First-principles data

4H-SiC (P63mc), Mn on Si's site, 4H polytype, quasi-cubic (k) Si site, charge -1, 4 unpaired electrons, no free-carrier scattering, 1e20 defects/cm³, averaged over directions | r²SCAN + T-matrix and Boltzmann transport (remark: this method missed its lab check on dopants that give free carriers; the defect's scattering is probably a little low; leaves out scattering by the defect's spin or reorientation; rough, as its electronic state depends on the k-points; sensitive to a small gap between the defect's levels) | phonon thermal conductivity at 300 K with mean free paths limited to 20 nm by boundary scattering 23.4 W m⁻¹ K⁻¹ | phonon thermal conductivity at 300 K with mean free paths limited to 100 nm by boundary scattering 45.9 W m⁻¹ K⁻¹ | phonon thermal conductivity at 300 K with mean free paths limited to 1000 nm by boundary scattering 77.7 W m⁻¹ K⁻¹
β-Ga$_2$O$_3$ (C2/m, No. 12), iron substitutional on gallium, octahedral Ga site, charge state +1, 2 unpaired electrons, no free-carrier scattering, 1×10²⁰ cm⁻³, direction-averaged | PBEsol (partly with r²SCAN force constants) + T-matrix and Boltzmann transport (remark: the same calculation in r2SCAN missed its lab check on dopants that give free carriers; the defect's scattering is probably a little low; leaves out scattering by the defect's spin or reorientation; the change in the bonds probably reaches beyond the atoms calculated; sensitive to a small gap between the defect's levels) | phonon thermal conductivity at 300 K with mean free paths limited to 20 nm by boundary scattering 5.49 W m⁻¹ K⁻¹ | phonon thermal conductivity at 300 K with mean free paths limited to 100 nm by boundary scattering 8.89 W m⁻¹ K⁻¹ | phonon thermal conductivity at 300 K with mean free paths limited to 1000 nm by boundary scattering 13.4 W m⁻¹ K⁻¹
alpha-Al$_2$O$_3$ (R-3c, No. 167), cobalt interstitial, charge state +1, 2 unpaired electrons, free-carrier scattering neglected, defect concentration 1 × 10²⁰ cm⁻³ | PBEsol (partly with r²SCAN force constants) + T-matrix and Boltzmann transport (remark: the same calculation in r2SCAN missed its lab check on dopants that give free carriers; the defect's scattering is probably a little low; leaves out scattering by the defect's spin or reorientation) | κ$_{lat}$ perpendicular to c at 300 K 27.8 W m⁻¹ K⁻¹ | κ$_{ph}$(300 K) along c 28.5 W m⁻¹ K⁻¹
GaInZnO$_4$ (R3m, No. 160), antimony substitutional on gallium, ordered model, q = +2, n$_{def}$ = 1×10²⁰ cm⁻³, without phonon-carrier scattering | HSE06 (partly with r²SCAN force constants) + T-matrix and Boltzmann transport (remark: the same calculation in r2SCAN missed its lab check on dopants that give free carriers; the defect's scattering is probably a little low; the real, disordered material conducts heat much less well) | κ$_{ph}$(300 K) along c 16.7 W m⁻¹ K⁻¹
GaAs, gold interstitial, charge state +1, free-carrier scattering neglected, defect concentration 1 × 10²⁰ cm⁻³ | PBEsol (partly with r²SCAN force constants) + T-matrix and Boltzmann transport (remark: the same calculation in r2SCAN missed its lab check on dopants that give free carriers; the defect's scattering is probably a little low; rough, as an atom is too loosely held to be harmonic) | phonon thermal conductivity at 300 K with mean free paths limited to 20 nm by boundary scattering 4.32 W m⁻¹ K⁻¹ | phonon thermal conductivity at 300 K with mean free paths limited to 100 nm by boundary scattering 7.16 W m⁻¹ K⁻¹ | phonon thermal conductivity at 300 K with mean free paths limited to 1000 nm by boundary scattering 10.2 W m⁻¹ K⁻¹
rutile SnO$_2$ (P4$_2$/mnm, No. 136), nickel interstitial, q = +2, S = 2/2, without phonon–carrier scattering, orientational average | r²SCAN + T-matrix and Boltzmann transport (remark: this method missed its lab check on dopants that give free carriers; the defect's scattering is probably a little low; leaves out scattering by the defect's spin or reorientation) | κ$_L$ at 300 K with 1 × 10¹⁷ defects/cm³ 47.1 W m⁻¹ K⁻¹ | lattice thermal conductivity (LTC) with 1 × 10^18 defects/cm^3 at T = 300 K 46.9 W m⁻¹ K⁻¹ | lattice thermal conductivity (LTC) with 1 × 10^19 defects/cm^3 at T = 300 K 44.7 W m⁻¹ K⁻¹ | lattice thermal conductivity κ$_L$ (300 K, 1e20 defects/cm³) 32.9 W m⁻¹ K⁻¹ | 300 K lattice thermal conductivity at a defect density of 1E21 cm-3 15.1 W m⁻¹ K⁻¹
AlN, iron substitutional on aluminum, charge state +2, 3 unpaired electrons, free-carrier scattering neglected, defect concentration 1 × 10²⁰ cm⁻³, directionally averaged | r²SCAN + T-matrix and Boltzmann transport (remark: this method missed its lab check on dopants that give free carriers; the defect's scattering is probably a little low; leaves out scattering by the defect's spin or reorientation; rough, as its electronic state depends on the k-points; the force constants are rough) | lattice thermal conductivity at 300 K with defect scattering from force-constant changes only 140 W m⁻¹ K⁻¹
GaN, rhenium substitutional on gallium, q = +2, S = 2/2, without phonon–carrier scattering, orientational average | HSE06 (partly with r²SCAN force constants) + T-matrix and Boltzmann transport (remark: the same calculation in r2SCAN missed its lab check on dopants that give free carriers; the defect's scattering is probably a little low; leaves out scattering by the defect's spin or reorientation; from a small supercell, whose images affect the defect strongly) | κ$_L$ at 300 K with 1 × 10¹⁷ defects/cm³ 238 W m⁻¹ K⁻¹ | lattice thermal conductivity (LTC) with 1 × 10^18 defects/cm^3 at T = 300 K 230 W m⁻¹ K⁻¹ | lattice thermal conductivity (LTC) with 1 × 10^19 defects/cm^3 at T = 300 K 185 W m⁻¹ K⁻¹ | lattice thermal conductivity κ$_L$ (300 K, 1e20 defects/cm³) 90.9 W m⁻¹ K⁻¹ | 300 K lattice thermal conductivity at a defect density of 1E21 cm-3 31.6 W m⁻¹ K⁻¹